DFT results

rVV10 predicts that triclinic H12 Ni1 Ta2 in P-1, no. 2 has a K0 of 88 GPa. HSEsol gives SrCF in C2/m a theoretical VBM–CBM gap of 4.9 eV. SevenNet-0 (machine-learned potential) predicts that Li3PO4 in I-42m has a formation energy per atom of -2.4 eV per atom. Experimentally, Li3PO4 (phase not stated) has a formation enthalpy of -2095.8 kJ/mol (298.15 K). TASK predicts that WVS4 in R3m has a net magnetization of 0.2 μB/atom.